Rb2CrI4 (Cmce) by r²SCAN+rVV10 => density 4.20 g/cm^3, decomposition energy (negative if stable) 8 meV atom⁻¹, cohesive energy per atom 2.83 eV per atom
ZrPd$_4$Cd$_3$ (No. 229) by DFT-r2SCAN => density 10.27 g/cm^3, cohesive energy per atom 3.62 eV per atom, total density of states (TDOS) at E$_F$ 0.579 per eV per atom
ordered Rb$_{0.5}$Li$_{0.5}$O$_2$ (No. 122) by DFT-r2SCAN => density 2.97 g/cm^3, decomposition energy (negative if stable) 74 meV atom⁻¹, cohesive energy per atom 3.19 eV per atom
V6BAs2 (P-62m) by DFT-PBEsol => density 6.93 g/cm^3, total density of states (TDOS) at E$_F$ 0.63 per eV per atom
LaZnAl$_3$ (No. 107) by DFT-r2SCAN => density 4.66 g/cm^3, decomposition energy (negative if stable) -26 meV atom⁻¹, cohesive energy per atom 3.71 eV per atom, total density of states (TDOS) at E$_F$ 0.27 per eV per atom
MgTlBi (No. 62) by r²SCAN+rVV10 => density 8.19 g/cm^3, cohesive energy per atom 2.44 eV per atom
NOCl$_3$ (No. 11) by r²SCAN+D4 => density 1.77 g/cm^3, decomposition energy (negative if stable) 78 meV atom⁻¹
AgVO$_3$ (No. 5) by DFT-PBE => density 3.89 g/cm^3, decomposition energy (negative if stable) 38 meV atom⁻¹, cohesive energy per atom 5.11 eV per atom; vs experimental value: AgVO3 (orthorhombic): density 5200 kg/m³
ordered Ba$_{0.5}$Sr$_{0.5}$I$_2$ (No. 6) by r²SCAN+rVV10 => density 4.53 g/cm^3, cohesive energy per atom 3.66 eV per atom
LaNi$_2$In (No. 51) by DFT-r2SCAN => density 7.97 g/cm^3, cohesive energy per atom 4.33 eV per atom, total density of states (TDOS) at E$_F$ 0.52 per eV per atom
LuVO$_4$ (No. 63) by r²SCAN+U => density 5.61 g/cm^3, decomposition energy (negative if stable) 77 meV atom⁻¹; vs experimental value: LuVO4 (zircon-type, I41/amd): density 6.266 g/cm³ (single crystal, 296 K, X-ray density, single-crystal X-ray diffraction)
Rb$_2$MgSnS$_4$ (No. 5) by r²SCAN+rVV10 => density 3.02 g/cm^3, decomposition energy (negative if stable) 47 meV atom⁻¹, cohesive energy per atom 3.62 eV per atom
UVN$_3$ (No. 62) by DFT-r2SCAN => density 9.99 g/cm^3, cohesive energy per atom 6.25 eV per atom, total density of states (TDOS) at E$_F$ 0.621 per eV per atom
SrFeO4 (I41/amd) by DFT-PBE => density 3.62 g/cm^3, decomposition energy (negative if stable) -63 meV atom⁻¹, cohesive energy per atom 4.92 eV per atom
CaGa$_2$ (No. 141) by DFT-r2SCAN => density 4.42 g/cm^3, decomposition energy (negative if stable) 40 meV atom⁻¹, cohesive energy per atom 3.15 eV per atom, total density of states (TDOS) at E$_F$ 0.50 per eV per atom
ReNiOs$_2$ (No. 63) by DFT-r2SCAN => density 19.54 g/cm^3, cohesive energy per atom 7.09 eV per atom, total density of states (TDOS) at E$_F$ 0.71 per eV per atom
CaOs$_2$O$_6$ (No. 155) by DFT-r2SCAN => density 7.91 g/cm^3, decomposition energy (negative if stable) 66 meV atom⁻¹, cohesive energy per atom 5.52 eV per atom
Lu$_2$NpSc$_2$Pt$_5$ (No. 63) by DFT-r2SCAN => density 13.43 g/cm^3, decomposition energy (negative if stable) 36 meV atom⁻¹, cohesive energy per atom 6.21 eV per atom, total density of states (TDOS) at E$_F$ 0.71 per eV per atom
Na$_2$Sr(O$_2$)$_2$ (No. 122) by DFT-r2SCAN => density 3.20 g/cm^3, cohesive energy per atom 3.70 eV per atom
shandite-type Rh$_3$Pb$_2$Se$_2$ by DFT-r2SCAN => density 10.42 g/cm^3, decomposition energy (negative if stable) -2 meV atom⁻¹, cohesive energy per atom 4.25 eV per atom, total density of states (TDOS) at E$_F$ 0.41 per eV per atom; vs experimental value: density 10.76 g/cm³ (X-ray density)
η-TiNi$_3$ by DFT-r2SCAN => density 8.17 g/cm^3, decomposition energy (negative if stable) -98 meV atom⁻¹, cohesive energy per atom 5.13 eV per atom, total density of states (TDOS) at E$_F$ 0.17 per eV per atom
NaTa2Se6 (C2/m) by DFT-r2SCAN => density 6.32 g/cm^3, cohesive energy per atom 4.44 eV per atom, total density of states (TDOS) at E$_F$ 0.17 per eV per atom
CoGeTe (No. 61) by r²SCAN+rVV10 => density 8.18 g/cm^3, decomposition energy (negative if stable) 7 meV atom⁻¹, cohesive energy per atom 4.01 eV per atom
CmWO3N (P-1) by r²SCAN+rVV10 => density 10.44 g/cm^3, decomposition energy (negative if stable) 25 meV atom⁻¹, cohesive energy per atom 6.80 eV per atom